- GeSSnTe in Cm, monoclinic, (010) face, 4.2 Å thick: BLYP conduction band minimum below the vacuum level 3.5 eV
- BiS3Sb in C2/m, monoclinic, nanosheet, number of layers: 2: LDA conduction band minimum below the vacuum level 5.5 eV
- Al4GaP5 in R3m, rhombohedral, (11-20) face, 5.8 Å thick: SCAN conduction band minimum below the vacuum level 5.1 eV
- GeNNaO in Pca21, orthorhombic, (100) face, 11.2 Å thick: PBE conduction band minimum below the vacuum level 3.2 eV
- hexagonal Na3Bi in P63/mmc, (10-10) surface, 4.7 Å film: HSE06 conduction band minimum below the vacuum level 2.4 eV
- HSi4, nanosheet: HSE06@PBE conduction band minimum below the vacuum level 3.5 eV
- boron nitride in P-6m2, hexagonal, nanosheet, number of layers: 2: r2SCAN (remark: doubtful) conduction band minimum below the vacuum level 1.0 eV; vs experiment: BN (cubic, F-43m): electron affinity -0.3 eV
- B1 barium sulfide, (110) face, 6.8 Å thick: BLYP+D3(BJ) conduction band minimum below the vacuum level 1.5 eV; vs experiment: BaS (cubic, Fm-3m): electron affinity 0.84 eV (800 K)
- CrLi2O3 in Cc, monoclinic, (010) face, 8.4 Å thick: LDA conduction band minimum below the vacuum level 4.9 eV
- silver chloride, (001)-cut slab, thickness ~11 Å, Li replacing the outermost Ag atoms: PBEsol conduction band minimum below the vacuum level 3.3 eV
- ferroelectric orthorhombic hafnia, (100) face, 10.5 Å thick: PBEsol conduction band minimum below the vacuum level 2.9 eV; vs experiment: HfO2 (phase not stated): electron affinity 2.5 eV
- hexagonal zinc sulphide, (10-10) face, 13.3 Å thick: PBEsol conduction band minimum below the vacuum level 4.0 eV; vs experiment: ZnS (phase not stated): electron affinity 3.9 eV (300 K)